Calculations on an SnS-type monolayer of PbGeSSe (Ge and S above, Pb and Se below) (in a form with the polar displacement turned along the zigzag axis, on the polar form's lattice) with DFT (LDA) (remark: not checked against measurements) yield an energy difference ΔE relative to the polar phase of 161.62 meV per 4-atom cell.
Calculations on an SnS-type monolayer of PbSnTe2 (Sn and Te above, Pb and Te below) (in a form with no polar shift, on the polar form's lattice) with r2SCAN+rVV10 (remark: not checked against measurements) yield an energy difference ΔE relative to the polar phase of 6.27 meV per 4-atom cell.
Calculations on the SnS-type SiGeSeTe monolayer with an upper Si–Se sublayer and a lower Ge–Te sublayer (in a form that is relaxed from a start with the two planes slid opposite ways, and the metals close together between the chalcogens, on the polar form's lattice) with DFT-PBEsol (remark: not checked against measurements; the gap closes away from the polar form, so it's sensitive to the k-mesh; the gap closes, so it's sensitive to the k-mesh) yield an energy difference ΔE relative to the polar phase of -325.42 meV per 4-atom cell.
Calculations on a single GeS sheet adopting the SnS crystal structure (at +2% biaxial strain, in a form that is relaxed from a start with the two planes slid opposite ways, and the metals close together between the chalcogens, on the polar form's lattice) with DFT-PBEsol (remark: not checked against measurements) yield an energy difference ΔE relative to the polar phase of 63.99 meV per 4-atom cell.